First-principles data

At the PBEsol+SOC level, Ta3B4 (#71) shows an energy below which phonons contribute half of the electrical resistivity at 77 K of 20 meV.

At the DFT-HSE06 level, V2MoSiO6 (#1) shows an ε∞ of 5.81, a refractive index of 2.41, a Δn of 0.197, a below-gap reflectance of 0.171 and an optical polarizability of 14.7 Å³ per formula unit.

At the DFT-r2SCAN level, monoclinic strontium zinc tungstate shows a F_vib including zero-point energy at 50 K of 57 meV atom⁻¹, a F_vib including zero-point energy at 100 K of 55 meV atom⁻¹, a F_vib including zero-point energy at 200 K of 43 meV atom⁻¹, a F_vib including zero-point energy at 298 K of 22 meV atom⁻¹, a F_vib including zero-point energy at 600 K of -78 meV atom⁻¹ and a F_vib including zero-point energy at 1000 K of -268 meV atom⁻¹.

At the DFT-r2SCAN level, TiW3 (Immm) shows a ρa(300 K) of 9.7 μΩ cm, a resistivity ρb at T = 300 K of 11 μΩ cm and a c-axis resistivity at 300 K of 16 μΩ cm.

According to DFT-r2SCAN, ScTiCoNi (F-43m) has a volume per atom of 14.5 Å^3/atom.

According to r²SCAN+rVV10, antifluorite rubidium(I) oxide (remark: without LO-TO splitting) has a highest optical phonon frequency at Γ of 190 1/cm.

At the DFT-r2SCAN level, CuFe2InSe4 (#121) shows a pressure shift rate of the highest-frequency vibrational mode of 7.5 cm-1/GPa, a Grüneisen parameter of the highest-frequency mode of 2.03, a smallest Gruneisen parameter of phonon modes at 50 cm-1 and above of -2.2 and a bulk modulus (K) of 61 GPa.

According to DFT-HSE06, holes in Sm2(CN2)3 (C2/m) has a largest ratio of power factor to scattering time at 300 K of 9.9 ×10¹⁰ W/(m K² s), a largest ratio of power factor to scattering time at 600 K of 20 ×10¹⁰ W/(m K² s) and a largest ratio of power factor to scattering time at 900 K of 26 ×10¹⁰ W/(m K² s).

According to r²SCAN+rVV10, AgHg2AlTe4 (#121) has a specific heat at constant volume at 298 K of 0.184 J g⁻¹ K⁻¹.

At the DFT-r2SCAN level, NaSm3GeS7 (#173) shows an ordinary refractive index of 2.546 and an index of refraction for c-polarized light of 2.584.

According to HSE06+SOC, holes in BaGeSi3O9 (#188) has a 300 K Seebeck coefficient when doped to 1e+18 carriers per cubic centimeter of 693 μV/K, a 300 K Seebeck coefficient when doped to 1e+19 carriers per cubic centimeter of 495 μV/K, a 300 K Seebeck coefficient when doped to 1e+20 carriers per cubic centimeter of 296 μV/K and a 300 K Seebeck coefficient when doped to 1e+21 carriers per cubic centimeter of 106 μV/K.

At the r²SCAN+SOC level, holes in ordered W0.5Mo0.5S2 (#187) (remark: The undoped crystal's own electrons and holes change the coefficient by 10 μV/K or more up to 10¹⁸ per cm³ at 900 K, and the second set's often at heavier doping and lower temperature too. Those values hang on the gap, and on giving electrons and holes the same relaxation time. r2SCAN usually makes a gap too narrow. HSE06 gives these bands a gap of 1.34 eV) shows a largest ratio of power factor to scattering time at 600 K with a thermopower of at least 100 μV/K in magnitude of 8.5 ×10¹⁰ W/(m K² s) and a largest ratio of power factor to scattering time at 900 K with a thermopower of at least 100 μV/K in magnitude of 18 ×10¹⁰ W/(m K² s).

According to DFT-r2SCAN, SrRu(PO4)2 (#12) (remark: has imaginary modes) has a wavenumber of the most imaginary phonon mode of -45 1/cm and a frequency of the highest phonon mode of 1184 1/cm.

According to r²SCAN+SOC, Zr2Ni2GaSb (I-42d) (remark: The undoped crystal's own electrons and holes change the coefficient by 10 μV/K or more up to 10¹⁸ per cm³ at 600 K and up to 10²⁰ at 900 K, and the second set's often at heavier doping and lower temperature too. Those values, of which some even have their sign reversed, hang on the gap, and on giving electrons and holes the same relaxation time. HSE06 gives these bands a gap of 0.71 eV) has an intrinsic Seebeck coefficient at 600 K of -304 μV/K and an intrinsic Seebeck coefficient at 900 K of -265 μV/K.

According to DFT-HSE06, BaGe2F6 (C2/c) has an ε∞ of 2.46, a refractive index of 1.57, a Δn of 0.033, a below-gap reflectance of 0.049 and an optical polarizability of 12.5 Å³ per formula unit.

At the r²SCAN+SOC level, holes in zircon-type scandium orthoarsenate (#141) shows a 900 K Seebeck coefficient when doped to 1e+18 carriers per cubic centimeter of 859 μV/K, a 900 K Seebeck coefficient when doped to 1e+19 carriers per cubic centimeter of 660 μV/K, a 900 K Seebeck coefficient when doped to 1e+20 carriers per cubic centimeter of 463 μV/K and a 900 K Seebeck coefficient when doped to 1e+21 carriers per cubic centimeter of 269 μV/K.

According to DFT-r2SCAN, Ba2MoO5 (#107) has a frequency of the strongest IR mode of 630 1/cm, an absolute infrared intensity of the most intense band of 2002 km/mol, an infrared intensity sum of 5023 km/mol and a highest longitudinal-optic (LO) polar mode frequency of 914 1/cm.

At the r²SCAN+U level, Sr2MnZrO6 (#225) shows a volume per atom of 12.4 Å^3/atom.

At the r²SCAN+rVV10 level, ordered Mg0.5Zn0.5Te (#156) shows an rms thermal displacement of Mg atoms parallel to c at 298 K of 0.131 Å, a Mg RMS displacement ⊥ c at 298 K of 0.140 Å, an rms thermal displacement of Zn atoms parallel to c at 298 K of 0.134 Å, a Zn RMS displacement ⊥ c at 298 K of 0.132 Å, an rms thermal displacement of Te atoms parallel to c at 298 K of 0.115 Å and a Te RMS displacement ⊥ c at 298 K of 0.121 Å.

At the DFT-r2SCAN level, TaW (#227) shows an average linear CTE at 1000 K of 6.0 ×10⁻⁶ K⁻¹ and an average linear CTE at 1300 K of 6.1 ×10⁻⁶ K⁻¹.

At the DFT-r2SCAN level, AgSe2 (#58) shows an average phonon frequency of the Ag atoms of 88 1/cm and an average phonon frequency of the Se atoms of 130 1/cm.

At the r²SCAN+SOC level, Zr3AlC2 MAX phase (#194) (remark: The undoped crystal's own electrons and holes change the coefficient by 10 μV/K or more up to 10²¹ per cm³ at 300 K, up to 10²¹ at 600 K and up to 10²¹ at 900 K, and the second set's often at heavier doping and lower temperature too. Those values hang on the overlap, and on giving electrons and holes the same relaxation time. r2SCAN can close a real gap. HSE06 gives these bands no gap) shows an undoped conductivity σ along lattice vector a divided by scattering time τ at 300 K of 330 ×10¹⁸ per Ω m s, an undoped conductivity σ along lattice vector a divided by scattering time τ at 600 K of 330 ×10¹⁸ per Ω m s and an undoped conductivity σ along lattice vector a divided by scattering time τ at 900 K of 330 ×10¹⁸ per Ω m s.

According to DFT-r2SCAN, the Ge 3d core level of MnGaGe (#129) (reference: germanium, in space group 227) has a Fermi-level-referenced binding energy (BE) of 28.79 eV, a XPS chemical shift of -0.57 eV, a core-level shift excluding final-state screening of -0.23 eV and a relaxation contribution to the binding energy shift of -0.34 eV.

At the DFT-r2SCAN level, Dy3CuGeS7 (#173) (remark: 4f levels left out) shows a computed nonpolar reference bandgap of 0.28 eV.